DFT results

aqueous Si-O scission with HF2⁻ as the etching species (Si(OH)3-OSiH3 cluster for SiO2), 3 extra explicit H2O, [etchant] = 1 M, associative pathway | PBE0-D3(BJ)/SMD//B3LYP-D4 (remark: this method missed its lab check) | G_rel of the reactant complex (RC) at 25 °C, with the infinitely separated reactants set to zero 10.7 kJ mol⁻¹ | Gibbs free energy of the first transition state (Si-F bond formation and H transfer) relative to the separated reactants at 25 °C 47.8 kJ mol⁻¹ | G(adduct intermediate) − G(separated reactants) at 25 °C 35.2 kJ mol⁻¹ | free energy of the second transition state (Si–O bond breaking and hydrogen transfer) with respect to the isolated reactants at 25 °C 46.1 kJ mol⁻¹ | free energy of the product complex with respect to the isolated reactants at 25 °C 2.3 kJ mol⁻¹